Computed values

Within r²SCAN, hexagonal Na3Li8Ti19WB48 (space group No. 191) is found to have a ρ_calc of 3.58 g/cm³, a cohesion energy of 6.05 eV/atom and a total density of states (TDOS) at EF of 0.123 per eV per atom.

monoclinic Li2Cu2HgZnSnSiS8 (space group No. 3) was studied in r²SCAN, where its ΔEf equals -0.77 eV/atom.

Ba3La2Bi3 (space group P63/mcm) was studied in r2SCAN+rVV10, where its ΔEf equals -1.03 eV/atom.

Within r²SCAN, monoclinic MgAlSiN3 (space group No. 9) is found to have a B0 of 195 GPa.

rhombohedral Al2Hf5N3 (space group No. 166) was studied in r²SCAN, where its ΔEf equals -1.31 eV/atom.

Within HSE06, Ag2Al2TeS3 (space group C2) is found to have a total magnetic moment per atom of 0.00 μB per atom.

The (10-1) surface of Ni3Cr4O9 (space group C2/c) was studied in r²SCAN, where its E_surf equals 1.67 J/m².

Within r²SCAN, tetragonal NaLaTa2O7(110) (space group No. 91) is found to have an ionisation energy of 6.15 eV.